According to PBEsol on r²SCAN+rVV10 geometries, a perovskite BaTiO3/BaSnO3 (111) superlattice (3 and 1 cation planes in turn, stress-free, space group C2, pseudocubic axes a ≤ b ≤ c) (remark: not checked against measurements) has a mean Born dynamical charge of barium in the a direction of 2.77 e, a mean Ba BEC along b of 2.79 e, a mean cc component of the Born effective charge tensor of Ba of 2.79 e, a mean Born dynamical charge of titanium in the a direction of 6.67 e, a mean Ti BEC along b of 6.33 e and a mean cc component of the Born effective charge tensor of Ti of 6.33 e.
According to PBEsol on r²SCAN+rVV10 geometries, a perovskite cell of 8 BaZrO3 units with 1 of its barium atoms replaced by magnesium (stress-free, space group Amm2, pseudocubic axes a ≤ b ≤ c) (remark: not checked against measurements) has a mean Born dynamical charge of barium in the a direction of 2.63 e, a mean Ba BEC along b of 2.75 e, a mean cc component of the Born effective charge tensor of Ba of 2.75 e, a mean Born dynamical charge of magnesium in the a direction of 2.39 e, a mean Mg BEC along b of 2.07 e and a mean cc component of the Born effective charge tensor of Mg of 2.07 e.
According to PBEsol on r²SCAN+rVV10 geometries, a (001) superlattice of perovskite BaTiO3 and BaZrO3 (1 and 1 cation planes in turn, stress-free, space group Amm2, pseudocubic axes a ≤ b) (remark: not checked against measurements) has a mean Born dynamical charge of barium in the a direction of 2.80 e, a mean Ba BEC along b of 2.80 e, a mean cc component of the Born effective charge tensor of Ba of 2.72 e, a mean Born dynamical charge of titanium in the a direction of 5.11 e, a mean Ti BEC along b of 5.11 e and a mean cc component of the Born effective charge tensor of Ti of 6.04 e.
According to PBEsol on r²SCAN+rVV10 geometries, perovskite-phase BaTiO3 with Ca occupying 6 of the Ba sites and Hf occupying 6 of the Ti sites in 8 formula units (one quasi-random cell, stress-free, space group Cc, pseudocubic axes a ≤ b ≤ c) (remark: not checked against measurements) has a mean Born dynamical charge of barium in the a direction of 2.68 e, a mean Ba BEC along b of 2.68 e, a mean cc component of the Born effective charge tensor of Ba of 2.76 e, a mean Born dynamical charge of calcium in the a direction of 2.51 e, a mean Ca BEC along b of 2.51 e and a mean cc component of the Born effective charge tensor of Ca of 2.49 e.